With ωB97M-V/SMD//B3LYP-D4 with no outer waters, we obtain for [Cu(C$_4$H$_4$O$_6$)(H$_2$O)$_3$](aq) (octahedral, doublet, ligand bound by 1 alcohol OH and 2 carboxyl O, protonated at alcohol O and coordinated alcohol O; ligand, in any protonation state: L-tartrate) a Wiberg bond order, Cu–carboxyl O (minimum) of 0.22, a highest Cu–O(carboxyl) Wiberg bond order of 0.24, a Wiberg bond order from Cu to the ligand's alcohol OH of 0.05, a minimum copper–water Wiberg bond index of 0.07 and a highest Wiberg bond index (WBI) between Cu and a coordinated water molecule of 0.16. Calculations on [Cu(C$_{10}$H$_{12}$N$_2$O$_8$)(H$_2$O)]³⁻(aq) (distorted trigonal bipyramidal, singlet, ligand bound by 2 amine N and 2 carboxyl O; ligand, in any protonation state: ethylenediaminetetraacetate) with ωB97M-V/SMD//B3LYP-D4 with no outer waters yield a Wiberg bond order, Cu–carboxyl O (minimum) of 0.08, a highest Cu–O(carboxyl) Wiberg bond order of 0.12, a lowest Wiberg bond order from Cu to the ligand's amine N of 0.07, a highest Wiberg bond order from Cu to the ligand's amine N of 0.08 and a Cu–OH2 Wiberg bond index of 0.12.